* KSnH (P-1), In substituting for Sn, 1 in 12: DFT-LDA (remark: doubtful: it includes the strain energy of another functional's geometry) substitution energy 0.64 eV
* Sr-Rh-Sn compound SrRh2Sn2 (#67), indium on the tin site (5-fold site), 1 in 12: r2SCAN+SOC (remark: doubtful: it includes the strain energy of another functional's geometry) substitution energy 0.43 eV
* β-Li3PO4, nitrogen on the oxygen site (site 3 of 3), 1 in 16: HSE06 hybrid DFT substitution energy 5.60 eV
* Al3B5P5As3 (#156), sulfur on the phosphorus site (site 1 of 5), 1 in 15: r2SCAN+D4 (remark: doubtful: the cells may differ in a second way, such as a distortion that only some of them made, so their differences needn't come from the stated change) substitution energy 1.17 eV
* SnTe2 (tin telluride) (#205), iodine on the tellurium site, 1 in 16: DFT-LDA (remark: doubtful: it includes the strain energy of another functional's geometry) substitution energy -0.95 eV
* Ca-Sc-Pt-Ga compound CaScPt2Ga2 (#164), magnesium on the scandium site, 1 in 6: HSE06 hybrid DFT substitution energy 1.18 eV
* Ca2TiNi3As4 (calcium titanium nickel arsenide) (#21), phosphorus on the arsenic site (site 2 of 3), 1 in 12: HSE06 hybrid DFT substitution energy -0.33 eV
* Ti4TaAl5 (P4/mmm), In substituting for Al (site 2 of 3), 1 in 20: r2SCAN meta-GGA substitution energy 0.74 eV